DFT results

Mg2SeS (R-3m) | r2SCAN+rVV10 | formation energy -1.57 eV per atom
AlVO4 (Cmm2) | DFT-r2SCAN | formation energy -2.81 eV per atom
WC-type VN (P-6m2) | DFT-r2SCAN | formation energy -1.35 eV per atom [measured: VN (B1, Fm-3m): formation enthalpy = -217.3 kJ/mol]
MgTa3N4 (Pmma) | DFT-r2SCAN | formation energy -1.30 eV per atom
Ti5VGe12 (F222) | DFT-r2SCAN | formation energy -0.35 eV per atom
ThIrSn (P-62m) | DFT (LDA) | formation energy -0.90 eV per atom
CsHf6(CN2)2F21 (C2/m) | r2SCANh | formation energy -3.34 eV per atom
In4SeS4 (C2/m, #12) | r2SCAN+rVV10 | formation energy -0.66 eV per atom
V4P7 (P-4m2, #115) | DFT-r2SCAN | formation energy -0.51 eV per atom
LiIn2GeSb (I212121) | r2SCAN+rVV10 | formation energy -0.25 eV per atom
AgCd4O4 (I4/m, #87) | DFT-PBEsol | formation energy -0.75 eV per atom
IrInAs (F-43m, #216) | DFT-r2SCAN | formation energy -0.12 eV per atom
Re2Os (R3m, #160) | vdW-DF-cx | formation energy -0.02 eV per atom
Zr2BeGeTe (P-6m2, #187) | r2SCAN+rVV10 | formation energy -0.88 eV per atom
ScTi(BO3)2 (P-1, #2) | DFT-HSE06 | formation energy -3.00 eV per atom
TiP2Se6 (R3, #146) | r2SCAN+rVV10 | formation energy -0.51 eV per atom
MnSeO3 (Pnma) | r2SCAN+U | formation energy -1.44 eV per atom [measured: MnSeO3 (amorphous): formation enthalpy = -165.9 kcal/mol (298 K, solution calorimetry)]
vanadium dihydride (I4/mmm, #139) | DFT-r2SCAN | formation energy -0.28 eV per atom
Tl2Mo4O13 (P6_3, #173) | r2SCAN+U | formation energy -1.79 eV per atom
LuPd2Ag2 (C2/m, #12) | DFT-r2SCAN | formation energy -0.48 eV per atom
MoReOs6 (P-6m2, #187) | DFT-r2SCAN | formation energy -0.07 eV per atom
Mg3VS4 (P-6m2) | r2SCAN+rVV10 | formation energy -1.59 eV per atom
PbBi2S4 (R-3m, #166), spin polarization neglected | DFT-r2SCAN | formation energy -0.48 eV per atom
Pd8SiS (P-4) | DFT-r2SCAN | formation energy -0.33 eV per atom